Calculated properties

orthorhombic Ag4 Nb1 Pd10 Ta1 [Cmmm, orthorhombic]
functional: MACE-MPA-0 (machine-learned potential)
arithmetic mean of the Voigt and Reuss shear moduli: 56.52 GPa
isotropic Young's modulus in the Voigt–Reuss–Hill (VRH) scheme: 149.7 GPa
highest zone-center phonon frequency of the computed cell: 203.2 cm-1
mixing energy relative to NbPd5Ag2 and TaPd5Ag2 in the I4/mmm structure: 0.429 meV per atom
Poisson's ratio (Voigt–Reuss–Hill average): 0.324
speed of sound (longitudinal, polycrystalline): 4.370 km s⁻¹

rhombohedral Ag1 Mg1 Pd1 Sr1 [R3m, rhombohedral]
functional: SevenNet-l3i5 (machine-learned potential)
arithmetic mean of the Voigt and Reuss shear moduli: 16.31 GPa
isotropic Young's modulus in the Voigt–Reuss–Hill (VRH) scheme: 42.28 GPa
C11: 67.09 GPa
C12: 30.30 GPa
C13: 16.18 GPa
C33: 56.08 GPa

rhombohedral Ag3 Au3 Cu2 In6 Ni1 [R3, rhombohedral]
functional: PET-OMat-S (machine-learned potential)
arithmetic mean of the Voigt and Reuss shear moduli: 15.40 GPa
isotropic Young's modulus in the Voigt–Reuss–Hill (VRH) scheme: 43.31 GPa
highest zone-center phonon frequency of the computed cell: 184.1 cm-1
mixing energy relative to NiAuAgIn2 and CuAuAgIn2 in the P3m1 structure: -3.158 meV per atom
Poisson's ratio (Voigt–Reuss–Hill average): 0.406
speed of sound (longitudinal, polycrystalline): 3.137 km s⁻¹

orthorhombic Cs1 Na2 Rb1 S1 Se1 [Imm2, orthorhombic]
functional: MACE-MPA-0 (machine-learned potential)
arithmetic mean of the Voigt and Reuss shear moduli: 11.04 GPa
isotropic Young's modulus in the Voigt–Reuss–Hill (VRH) scheme: 28.29 GPa
highest zone-center phonon frequency of the computed cell: 205.7 cm-1
mixing energy relative to CsRbNa2S2 and CsRbNa2Se2 in the P4mm structure: 3.010 meV per atom
Poisson's ratio (Voigt–Reuss–Hill average): 0.281
speed of sound (longitudinal, polycrystalline): 3.321 km s⁻¹

monoclinic Al1 B1 Mn1 [C2/m, monoclinic]
functional: PET-OMat-S (machine-learned potential)
arithmetic mean of the Voigt and Reuss shear moduli: 108.5 GPa
isotropic Young's modulus in the Voigt–Reuss–Hill (VRH) scheme: 264.3 GPa
Poisson's ratio (Voigt–Reuss–Hill average): 0.218
speed of sound (longitudinal, polycrystalline): 7.841 km s⁻¹
aggregate shear-wave velocity VS: 4.710 km s⁻¹
Debye temperature from elastic constants: 708.5 K

cubic Ga4 Ni8 V3 Zr1 [Pm-3m, cubic]
functional: PET-OMat-S (machine-learned potential)
arithmetic mean of the Voigt and Reuss shear moduli: 44.36 GPa
isotropic Young's modulus in the Voigt–Reuss–Hill (VRH) scheme: 122.7 GPa
highest zone-center phonon frequency of the computed cell: 271.7 cm-1
mixing energy relative to VNi2Ga and ZrNi2Ga in the Fm-3m structure: -0.403 meV per atom
Poisson's ratio (Voigt–Reuss–Hill average): 0.383

hexagonal As1 Au2 Ba2 Sn1 [P-6m2, hexagonal]
functional: MACE-MPA-0 (machine-learned potential)
arithmetic mean of the Voigt and Reuss shear moduli: 22.54 GPa
isotropic Young's modulus in the Voigt–Reuss–Hill (VRH) scheme: 57.04 GPa
C11: 83.92 GPa
C12: 38.22 GPa
C13: 21.40 GPa
C33: 51.81 GPa

rhombohedral Al1 B1 Hg1 O6 Sn1 [R3, rhombohedral]
functional: r²SCAN
arithmetic mean of the Voigt and Reuss shear moduli: 24.48 GPa
isotropic Young's modulus in the Voigt–Reuss–Hill (VRH) scheme: 68.35 GPa
Poisson's ratio (Voigt–Reuss–Hill average): 0.396
speed of sound (longitudinal, polycrystalline): 4.745 km s⁻¹
aggregate shear-wave velocity VS: 1.967 km s⁻¹
Debye temperature from elastic constants: 290.3 K

tetragonal ordered Hg0.8Zn0.2S [I-4m2, tetragonal]
functional: GGA-PBEsol
arithmetic mean of the Voigt and Reuss shear moduli: 18.04 GPa
isotropic Young's modulus in the Voigt–Reuss–Hill (VRH) scheme: 49.48 GPa
C11: 92.96 GPa
C12: 40.26 GPa
C13: 58.02 GPa
C33: 79.75 GPa

Ti4VGa5 [P4/mmm]
functional: SevenNet-0 (machine-learned potential)
arithmetic mean of the Voigt and Reuss shear moduli: 31.69 GPa
isotropic Young's modulus in the Voigt–Reuss–Hill (VRH) scheme: 88.18 GPa
C11: 146.1 GPa
C12: 121.0 GPa
C13: 124.5 GPa
C33: 211.2 GPa

tetragonal Al2 Ca1 Pt1 Zn1 [I4mm, tetragonal]
functional: SevenNet-l3i5 (machine-learned potential)
arithmetic mean of the Voigt and Reuss shear moduli: 20.33 GPa
isotropic Young's modulus in the Voigt–Reuss–Hill (VRH) scheme: 56.07 GPa
C11: 94.11 GPa
C12: 54.90 GPa
C13: 75.87 GPa
C33: 120.4 GPa

tetragonal Co1 Ni5 Ru6 Ti2 W2 [I-42m, tetragonal]
functional: PET-OMat-S (machine-learned potential)
arithmetic mean of the Voigt and Reuss shear moduli: 106.6 GPa
isotropic Young's modulus in the Voigt–Reuss–Hill (VRH) scheme: 277.9 GPa
highest zone-center phonon frequency of the computed cell: 261.2 cm-1
mixing energy relative to TiWRu3Co3 and TiWRu3Ni3 in the P-4m2 structure: -1.915 meV per atom
Poisson's ratio (Voigt–Reuss–Hill average): 0.303
speed of sound (longitudinal, polycrystalline): 5.783 km s⁻¹